Simulation summary

When the reaction Ir(EtCp)(chd)* → Ir(cyclo[C(CH2CH2)CHCHCHCH])(chd)* + H* on Ir(100) (chd: 1,3-cyclohexadiene) is calculated with rev-vdW-DF2, the r(C···H) of the scissile bond in the transition structure is 1.42 Å, the absolute value of the transition-state imaginary frequency, frozen slab is 723 cm^-1, the net QTAIM charge on the adsorbate in the transition state is 0.14 e and the change in forward activation energy on including zero-point energy is -0.20 eV.